First-principles data

Mg3Zr2 [R-3m], +2% biaxial strain in the (0001) plane / PBEsol (remark: without LO-TO splitting) / maximum zone-center phonon frequency (no LO-TO splitting) 244 1/cm
germanium monosulfide [No. 156], ε_biax = -1% in the (0001) plane / rev-vdW-DF2 / minimum optical phonon frequency ω_min at the Γ point (imaginary modes negative) 232.4 1/cm
Rb2PbCd2Se4 [C2/m], +2% uniaxial strain along [010] / r2SCAN / minimum optical phonon frequency ω_min at the Γ point (imaginary modes negative) 29.64 1/cm / mean clamped-ion dielectric constant 5.640 / long-wavelength index of refraction (isotropic average) 2.375
Fe3SnAl2 [P4/mmm], on the lattice of Fe3GaAl2 / HSE03 (remark: doubtful: the cell isn't fully relaxed) / density of states N(E) averaged over approximately EF ± 0.2 eV 0.442 states/eV per atom / spin polarisation near the Fermi level -57.74 % / largest single-site spin moment (m_max) 2.669 Bohr magnetons